Simulation summary

formula	symmetry	functional	result
Rb$_2$SiS$_3$	C2/m	hybrid DFT (HSE06)	calculated direct band gap 4.00 eV
ZnAl$_2$	P-3m1	DFT (r2SCAN)	shear modulus μ 30 GPa; Young's modulus of elasticity 81 GPa
Cu$_2$CdGeTe$_2$S$_2$	C2	strained cells' stresses (r²SCAN)	longitudinal modulus C$_L$ as entered in AMSET 96 GPa
CuNpS2	P21/c	hybrid DFT (HSE06)	calculated direct band gap 1.43 eV; calculated band gap with SOC 1.25 eV
MgMn2O4	I41/amd	r²SCAN+U	formation energy per atom -2.33 eV atom⁻¹
CuAu-ordered InGaP$_2$	P-4m2	B3LYP	low-frequency dielectric constant 12.5
SrZr$_3$N$_4$	R-3m	DFT (r2SCAN)	shear modulus μ 141 GPa; Young's modulus of elasticity 344 GPa
Tl$_4$Nb$_2$O$_7$	P-3m1	hybrid DFT (HSE06)	calculated direct band gap 3.72 eV; calculated band gap with SOC 3.10 eV
K$_2$PtO$_2$	Immm	Boltzmann equation in r²SCAN	off-diagonal fraction κ$_{OD}$/κ$_L$ at 300 K (BTE, r2SCAN) 1.03 %; ratio of largest to smallest principal lattice thermal conductivity at 300 K from the phonon Boltzmann equation at the r²SCAN level 8.21; lowest directional κ$_L$ at 300 K (r2SCAN, phonon BTE) 3.86 W/mK; mean relative phonon linewidth at 300 K (BTE, r2SCAN) 1.76 %; average κ$_L$ at 300 K (BTE, r2SCAN) 13.30 W/mK
Sc$_6$As$_5$Se	C2/m	phonons alone in r²SCAN, at 300 K	r2SCAN electron mean free path at 300 K 18.8 nm
Y$_3$GaTe$_2$	C2/m	DFT (r2SCAN)	K$_0$ 58 GPa
BaPtAs	P2$_1$3	r²SCAN+rVV10	mean atomic volume 25.4 Å^3/atom